DFT results

tetragonal lanthanum orthovanadate, [100] axis strained uniaxially by -2% | TPSS | electron effective mass m* 1.22 mₑ
BaAl2HfO6 (P4/mmm, #123) | PBEsol | electron effective mass m* 0.53 mₑ
Cd2CoC10N4O8H14Cl4 (P-1, #2) | r2SCAN+rVV10 (remark: doubtful) | electron effective mass m* 4.80 mₑ
Li4TiS4 (I-42m, #121) | PBEsol | electron effective mass m* 1.03 mₑ
C2H6Cl5SeTa (Cmc21, #36), biaxial ε_∥ = +2%, (001) plane | r2SCAN+D3(BJ) (remark: doubtful) | electron effective mass m* 5.38 mₑ
Ca4Zr3O10 (I4/mmm) | mBEEF | electron effective mass m* 0.58 mₑ
Nb2Ir2GaBi (I-42d) | r²SCAN (remark: doubtful) | electron effective mass m* 0.28 mₑ
MgSbTe2Br (C2/m, #12) | mBEEF | electron effective mass m* 0.30 mₑ
C4H6O2 (P21/c, #14), at a pressure of 6 GPa | r2SCAN+D3(BJ) (remark: doubtful) | electron effective mass m* 5.69 mₑ
orthorhombic germanium(II) sulfide, [010]–[001] shear strain: +3.6% | LDA | electron effective mass m* 0.29 mₑ
C16H4F6P2Se2 (P-1, #2) | HSE06+D3(BJ) | electron effective mass m* 3.38 mₑ
ZnGaNO (Pca21, #29), [100] axis strained uniaxially by +1.5% | PBEsol | electron effective mass m* 0.16 mₑ